With HSE06 + SOC, we obtain for the junction between InAs and Zn0.5Cd0.5Se0.6875Te0.3125 on a (110) InAs substrate a valence band step from the second layer to the first layer of 0.517 eV, a computed band gap Eg of the first layer of 0.300 eV and a computed band gap Eg of the second layer of 1.35 eV.
Calculations on the junction between β-Al0.25In0.25Ga1.5O3 and β-Al0.5Ga1.5O3 on a (−201) β-Ga2O3 substrate with a dielectric-dependent hybrid + SOC (remark: this method failed a lab check: barrier for holes) yield a valence band step from the second layer to the first layer of 0.101 eV.
With a dielectric-dependent hybrid + SOC, we obtain for the junction between La0.5Bi0.5Al0.75Sc0.25O3 and LaGaO3 on a (001) LaGaO3 substrate a valence band step from the second layer to the first layer of 0.443 eV, a computed band gap Eg of the first layer of 4.20 eV and a computed band gap Eg of the second layer of 5.82 eV.
With a dielectric-dependent hybrid + SOC, we obtain for the junction between β-AlIn0.5Ga0.5O3 and β-Al1.25In0.5Ga0.25O3 on a (010) β-Al1.25In0.5Ga0.25O3 substrate (remark: this method failed a lab check: barrier for holes) a valence band step from the second layer to the first layer of 0.0820 eV.